When a neutral K vacancy in KCaAs [P4/nmm] (24-atom cell) is calculated with LDA, the total spin moment per cell is 0.925 Bohr magnetons and the highest spin magnetic moment among all atomic sites is 0.143 Bohr magnetons.